DFT results

a single Ir adatom at a B step (with a triangular microfacet), with Sb in every second site of its edge, of Ir(111) by transition-state theory on RPBE with r²SCAN+rVV10's prefactor (remark: the same calculation in r2SCAN+rVV10 missed its lab check on barriers; the adatom is metastable, as it's lower once it enters or rearranges the surface; the added element's arrangement is assumed; the prefactor is assumed, and may be tenfold off) => kex,down per path (T = 25 °C) 2200 s⁻¹, kex,down per path (T = 100 °C) 140000 s⁻¹, kex,down per path (T = 250 °C) 1.7e+07 s⁻¹, kex,down per path (T = 400 °C) 2.3e+08 s⁻¹
zincblende GaN with 2.08% of the cations replaced by Be and 2.08% of the anions by O, stress-free, one quasi-random Ga47BeN47O cell by GGA-PBEsol (remark: not checked against measurements) => E − Ewz 11.3 meV per formula unit
gaseous VO(OH), name: hydroxooxovanadium by PBE0-D3(BJ)//ωB97X-D3(BJ) (remark: the singlet is spin-contaminated, so the true gap is probably about twice this) => E(singlet) − E(triplet) 0.33 eV
a free-standing (110) film of 8 cation layers cut from tetragonal (P42/nmc) HfO2, indexed on a 3.6 × 3.6 × 5.2 Å cell, in-plane lattice relaxed, with areas as cut, bare by PBEsol on r²SCAN+rVV10 geometries (remark: not checked against measurements) => surface formation energy (mean of both faces) 1.72 J m⁻², E − E(bulk monoclinic P21/c) 483.4 meV per cation, energy of the parent bulk crystal relative to the bulk monoclinic (P21/c) phase 134.8 meV per cation, absolute value of the vacuum-level discontinuity across the film 0.01 eV